solid Ni(thd)2(tmeda), molecular solid crystallizing in P21/c, primitive cell containing 4 formula units by rev-vdW-DF2 (remark: this method missed its lab check on differences between like compounds; this functional's sublimation energies depend on the pseudopotentials) → static-lattice sublimation energy 140.9 kJ/mol, subl. enthalpy (298 K, ΔE_static − 2RT approximation) 136.0 kJ/mol, E_coh (relative to isolated molecules at the in-crystal geometry) 146.1 kJ/mol, molecular relaxation energy (gas-phase minimum minus isolated molecule at its crystal geometry) -5.2 kJ/mol
aqueous conversion of [Co(C3H4N2)(OH)(H2O)4]²⁺ (octahedral, singlet, ligand bound by 1 ring N, protonated at ring N) to [Co(C3H3N2)(H2O)5]²⁺ (octahedral, quintet, ligand bound by 1 ring N), balanced by liquid water; ligand, in any protonation state: imidazole by ωB97M-V/SMD//B3LYP-D4 with no outer waters (remark: not checked against measurements) → Gibbs energy change under standard-state conditions at 25 °C -27.8 kJ/mol